Na₅SrBr₇ (Cmcm) / r2SCAN+rVV10 / mean Bader charge (Na): 0.87 e / mean Bader charge (Sr): 1.61 e / mean Bader charge (Br): -0.85 e
LuRhF₆ (Fm3̄m) / r2SCAN meta-GGA / mean Bader charge (Lu): 2.40 e / mean Bader charge (Rh): 1.78 e / mean Bader charge (F): -0.70 e
ScTiSnC (P3̄m1) / r2SCAN meta-GGA / mean Bader charge (Sc): 1.61 e / mean Bader charge (Ti): 1.51 e / mean Bader charge (Sn): -0.94 e / mean Bader charge (C): -2.17 e
Co3O2F4 (C2/m) / r2SCAN+U / mean Bader charge (Co): 1.71 e / mean Bader charge (O): -1.05 e / mean Bader charge (F): -0.76 e
PdAgSn (P4/nmm) / r2SCAN meta-GGA / mean Bader charge (Pd): -0.44 e / mean Bader charge (Ag): -0.08 e / mean Bader charge (Sn): 0.52 e
Sc5AgAu4 (P4/mmm) / r2SCAN meta-GGA / mean Bader charge (Sc): 1.64 e / mean Bader charge (Ag): -1.42 e / mean Bader charge (Au): -1.69 e
B2 TaRu (Pm-3m) / r2SCAN meta-GGA / mean Bader charge (Ta): 1.19 e / mean Bader charge (Ru): -1.19 e
LaPd₆Au₆ (Immm) / r2SCAN meta-GGA / mean Bader charge (La): 1.83 e / mean Bader charge (Pd): -0.07 e / mean Bader charge (Au): -0.23 e